Within ωB97M-V//r²SCAN+rVV10 with a CCSD(T) cluster correction, the reaction O-SiHCl2* + NH3 → O-SiHCl(NH2)* + HCl (co-reactant's ligand exchange; following O-H* + SiHCl3 → O-SiHCl2* + HCl; the grafted Si is bonded to one O of the surface) on alpha-cristobalite SiO₂ (101) surface, single silanol coverage 4.9 /nm² (1.63 nm² cell) (remark: r2SCAN+rVV10 missed its lab check on barriers) is found to have an activation barrier (largest rise from a minimum to a saddle) of 0.64 eV and a transition-state energy (relative to the separated reactants) of 0.02 eV.